DFT results

Crystal	Theory	Remark	Result
Sn in Cu at 370 °C and −1.5 GPa	PBEsol	positive pressure is hydrostatic tension	solute-vacancy binding energy 0.377 eV; attempt frequency 3.15 THz
dilute Zr in Cu (244 °C, −1.5 GPa)	PBEsol	positive pressure is hydrostatic tension	solute-vacancy binding energy 0.366 eV; solute's relaxation volume 11.3 Å³
dilute Tl in Ag (500 °C, +0.9 GPa)	VASP (PBE)	positive pressure is hydrostatic tension	solute-vacancy binding energy 0.166 eV; attempt frequency 1.16 THz; log10 of the solute's D in cm²/s -9.700
Sb in Ag at 400 °C	VASP (PBE)	-	solute-vacancy binding energy 0.260 eV; solute's relaxation volume 7.69 Å³; attempt frequency 1.93 THz; log10 of the solute's D in cm²/s -11.17
Ga in Ag at 415 °C and −1.5 GPa	PBEsol	positive pressure is hydrostatic tension	solute-vacancy binding energy 0.0684 eV; solute's relaxation volume -1.81 Å³
dilute Au in Cu (620 °C, −1.5 GPa)	VASP (PBE)	positive pressure is hydrostatic tension	solute-vacancy binding energy 0.154 eV; exchange barrier 0.749 eV; solute's relaxation volume 7.40 Å³; log10 of the solute's D in cm²/s -12.75
dilute Bi in Ag (320 °C, +1.5 GPa)	PBEsol	positive pressure is hydrostatic tension	solute-vacancy binding energy 0.256 eV; attempt frequency 1.87 THz
dilute In in Cu (430 °C, +1.5 GPa)	PBEsol	positive pressure is hydrostatic tension	solute-vacancy binding energy 0.277 eV; exchange barrier 0.384 eV